DFT results

Q: What does hybrid DFT (HSE06) give for the nitrogen-on-oxygen substitutional defect in amorphous indium-gallium-zinc oxide (In:Ga:Zn molar ratio of 10:1:1) (mean over 3 sites with 4 In around the replaced O) (remark: a learned potential made the glass; not checked against measurements, and a related check on crystals missed)?
A: The transition level above valence band (+1/-1) is 1.51 eV.

Task: estimate the G0W0 from r²SCAN + r²SCAN relaxation energies result for Co on Ge's site in zinc-blende GeSi in F-43m (remark: less sure for a partly filled d or f shell; a charge may not be stable; not converged with the cell's size; not checked against measurements).
Answer: transition level above valence band (+1/0) 0.21 eV and transition level above valence band (-1/-2) 1.05 eV

Q: What does r²SCAN+rVV10 on r²SCAN geometries give for Cu interstitial in a-SiBCN with 8% H (most stable site in each amorphous cell, cell-averaged) (remark: not checked against measurements; the glass is a bond-switching model; the guest binds to a flaw of the glass in some cells; a charge between them is left out, as it didn't stay on the guest)?
A: The transition level above valence band (+1/-1) is 0.93 eV.

Task: estimate the hybrid DFT (HSE06) result for W on Al's site in YAG (Y3Al5O12) in Ia-3d (on the 16a site with 6 O neighbours at a mean 1.92 Å) (remark: spin-orbit coupling matters here, and is left out; less sure for a partly filled d or f shell; the carriers may be the host's own; a charge may not be stable; the host's gap may be too narrow).
Answer: transition level above valence band (0/-1) 6.10 eV and transition level below conduction band (0/-1) 0.19 eV

Q: What does hybrid DFT (HSE06) give for an yttrium atom occupying a lanthanum lattice site (YLa) in hexagonal lanthanum oxide in P-3m1 (ground-state structure at each charge state q) (remark: not checked against measurements)?
A: The transition level above valence band (0/-1) is 5.14 eV, the pressure coefficient of the transition level's height above the valence band (0/-1) is 24 meV/GPa and the pressure coefficient of the transition level's depth below the conduction band (0/-1) is -19 meV/GPa.

Measurements on Si (Fd-3m) find a defect level below the conduction band of 0.15 eV (for Cu, donor, interstitial Cu).
Q: What does HISS give for interstitial Cu in diamond cubic Si in Fd-3m (net spin 0 μB at charge +1 and 1 μB at charge 0) (remark: depends on the cell's size; this method missed its lab check)?
A: The transition level above valence band (+1/0) is 1.32 eV and the transition level below conduction band (+1/0) is 0.10 eV.

Task: estimate the hybrid DFT (HSE06) result for a sulfur atom occupying an oxygen lattice site (SO) in InGaZnO4 (IGZO) in P2/m (cation-ordered model, O sublattice site surrounded by 1 Ga + 3 In at 2.15 Å on average, spin moment 0 μB at charge +6 and 1 μB at charge +5, higher-energy local minimum at charge +6) (remark: it has rearranged away from the named sites; the same atoms are lower as another defect; one charge is never the lowest (negative U); an unsure charge correction).
Answer: transition level above valence band (+6/+5) 1.31 eV and transition level below conduction band (+6/+5) 1.71 eV

Q: What does rev-vdW-DF2 give for H adsorbed on free-standing monolayer 1T-SnSe2 (remark: a shallow level, mostly set by the cell's size; depends on the cell's size; such values missed their lab check)?
A: The transition level above valence band (+1/0) is 0.40 eV, the transition level below conduction band (+1/0) is 0.31 eV and the transition level relative to the vacuum level (+1/0) is -5.77 eV.

Q: What does hybrid DFT (HSE06) give for a selenium atom occupying a nitrogen lattice site (SeN) in sinoite (disilicon dinitride oxide) (remark: the host's gap may be too narrow; this method missed its lab check)?
A: The transition level above valence band (+1/-1) is 4.24 eV, the transition level below conduction band (+1/-1) is 2.36 eV, the transition level above valence band (-1/-3) is 5.76 eV and the transition level below conduction band (-1/-3) is 0.83 eV.

Q: What does DD-r²SCAN give for a vacant gallium site (VGa) in GaAs (gallium arsenide) (ground-state structure at each charge state q)?
A: The transition level above valence band (-2/-3) is 0.73 eV, the pressure coefficient of the transition level's height above the valence band (-2/-3) is 0 meV/GPa and the pressure coefficient of the transition level's depth below the conduction band (-2/-3) is 114 meV/GPa.

Task: estimate the DFT (r2SCAN) result for N on O's site next to interstitial H in HfO2 in Pca21 (in its lowest form at each charge) (remark: its two charges lie on unlike sites or axes; not checked against measurements).
Answer: transition level above valence band (0/-2) 3.78 eV, pressure coefficient of the transition level's height above the valence band (0/-2) 13 meV/GPa and pressure coefficient of the transition level's depth below the conduction band (0/-2) -2 meV/GPa

Task: estimate the hybrid DFT (HSE06) result for C on O's site next to interstitial Li in beta-Ga2O3 in C2/m (in its lowest form at each charge) (remark: its two charges lie on unlike sites or axes; not checked against measurements).
Answer: transition level above valence band (+1/-1) 3.32 eV, pressure coefficient of the transition level's height above the valence band (+1/-1) 13 meV/GPa and pressure coefficient of the transition level's depth below the conduction band (+1/-1) 34 meV/GPa

Task: estimate the hybrid DFT (HSE06) result for hydrogen at an interstitial site (H_i) in cubic yttrium oxide (ground-state structure at each charge state q) (remark: not checked against measurements).
Answer: transition level above valence band (+1/-1) 3.49 eV, pressure coefficient of the transition level's height above the valence band (+1/-1) 3 meV/GPa and pressure coefficient of the transition level's depth below the conduction band (+1/-1) 26 meV/GPa

Q: What does hybrid DFT (HSE06) give for Pt on Ta's site in B-Ta2O5 in C2/c (remark: spin-orbit coupling matters here, and is left out; less sure for a partly filled d or f shell; the host's gap is unsure)?
A: The transition level above valence band (+2/0) is 0.84 eV, the transition level below conduction band (+2/0) is 3.92 eV, the transition level above valence band (0/-1) is 1.44 eV and the transition level below conduction band (0/-1) is 3.32 eV.

Task: estimate the r²SCAN with HSE06 band edges result for interstitial Cu in Dy2O3 in Ia-3 (remark: a lower state may be missing; less sure for a partly filled d or f shell; the carriers may be the host's own; the host's gap may be too narrow).
Answer: transition level above valence band (+3/+2) 0.68 eV, transition level below conduction band (+3/+2) 4.77 eV, transition level above valence band (+2/+1) 1.35 eV and transition level below conduction band (+2/+1) 4.10 eV

Task: estimate the G0W0 from r²SCAN + r²SCAN+rVV10 relaxation energies result for a rhodium atom occupying a molybdenum lattice site (RhMo) in molybdenite (molybdenum disulfide) in P6_3/mmc (remark: less sure for a partly filled d or f shell; a charge may not be stable; a lower state may be missing; not converged with the cell's size; not checked against measurements).
Answer: transition level above valence band (-1/-2) 1.48 eV